DFT results

α-quartz silica in P3_221, No. 154 | r²SCAN+D3(BJ)-ATM | computed maximum gap around the Fermi energy 6.666 eV | computed energy gap between occupied and unoccupied states 6.666 eV [measured: band gap 9.0 eV (quartz, approximate)]
(1 0 0) Ti4N3 surface in I4/mmm, No. 139, t_film = 10.4 Å | hybrid DFT (HSE06) | work function 2.88 eV